Task: estimate the transition-state theory on rev-vdW-DF2//r²SCAN+rVV10 result for the reaction O-H* + Hf(OtBu)4 → O-Hf(OtBu)3* + tBuOH (Hf(OtBu)4 = tetrakis(tert-butoxo)hafnium) at a full inhibitor layer of trimethoxy(propyl)silane (bound by Si(nPr)(OMe)3 + H* → SiC5H13O2* + CH4O; 2.8 per nm²), less one molecule per cell, on OH-terminated amorphous SiO₂ (4.1 OH nm⁻²) (A = 1.45 nm², P = 10 Pa) (remark: not checked against measurements; crowded by its periodic images; one patch of a glass that a learned potential made; the slab has a lower form; with estimated vibrations).
Answer: Arrhenius Ea of the reaction from the adsorbed state at 250 °C 1.85 eV and log10(k/s⁻¹) from the adsorbed state at 250 °C -9.7